1. zirconium (P6<sub>3</sub>/mmc, no. 194), Ni<sub>i</sub> diffusion: DFT-r2SCAN (remark: this method missed its lab check) E<sub>saddle</sub>,max − E<sub>sub</sub> 0.29 eV
2. titanium (P6<sub>3</sub>/mmc, no. 194), Si<sub>i</sub> diffusion: DFT-r2SCAN (remark: this method missed its lab check) E<sub>saddle</sub>,max − E<sub>sub</sub> 2.60 eV